DFT results

Cu_Al at the Σ3 (112)[1-10] STGB in CsCl-type RuAl, area per solute atom of 0.87 nm² by PBEsol (remark: not checked against measurements; a lower, rearranged form isn't counted) -> ΔW_sep per solute atom (Rice-Wang), solute at the most stable site of either fracture surface, negative for embrittlement -0.09 eV